Computed values

MgY2AlN (space group P4/mmm), neutral Mg-on-Y antisite, 40-atom cell by r²SCAN => mean outward shift of the defect site's first shell of neighbours -0.015 Å, largest shift of a host atom 0.110 Å